Simulation summary

Crystal & Case & Method & Remark & Core-level W 4f7/2 binding energy (from the Fermi level, calibrated to one measured line) [eV] & Core-level W 4f7/2 binding-energy shift (relative to the substrate's own line) [eV] \\
\hline
W(110), with half a layer of O in threefold hollows (2×1) & surface W atom (bonded to H, O and 10 W, and to Si of the adsorbate; 1.1 Å below the adsorbate-free surface's top heavy atom) beside the adsorbed product of the step SiH3(NiPr2) → SiH3* + NiPr2*, coverage 0.88 per nm² & PBEsol ΔSCF on r2SCAN+rVV10 geometries & its lab check passed, but had no case like this; the product may have lower forms & 31.48 & 0.09 \\